Simulation summary

Task: estimate the rev-vdW-DF2//r²SCAN+rVV10 result for HfCl4 adsorbed on a full inhibitor layer of methanethiol (bound by MeSH + OH* → CH3S* + H2O; 3.3 per nm²) on amorphous HfO2 with 6.7×10¹⁴ OH/cm² (1.19 nm² cell) (remark: not checked against measurements; includes a rearrangement of the surface; one patch of a glass that a learned potential made).
Answer: molecular adsorption energy (negative if bound) -1.26 eV

Task: estimate the rev-vdW-DF2//r²SCAN+rVV10 result for tetrakis(dimethylamido)hafnium adsorbed on a full inhibitor layer of 1-hexene (bound by BuCHCH2 → C6H11* + ½ H2; 3.4 per nm²), less one molecule per cell, on bare W(110) surface (1.48 nm² cell) (remark: not checked against measurements).
Answer: molecular adsorption energy (negative if bound) -0.79 eV